According to r²SCAN+U, chromium(III) phosphate (CrPO4) (space group P-1) has a mh* (∥ a) of 3.5 m_e.

At the r²SCAN+rVV10 level, thallium bismuth telluride (TlBiTe2) (space group R-3m) shows a mh* (ab plane) of 0.15 m_e and a hole effective mass along [001] of 0.24 m_e.